Computed values

With GGA-PBE, we obtain for monoclinic ordered In0.5Al0.5BN2 (#6) a cell volume per atom of 10.5 Å³/atom.
Calculations on monoclinic InNbO4 (#13) (+1.8% shear, axes [001] and [010]) with PET-OMat-S+D3(BJ) (machine-learned potential) yield an E(ε) − E(0) of 0.805 meV per atom and a shear component of the stress tensor of 1.152 GPa.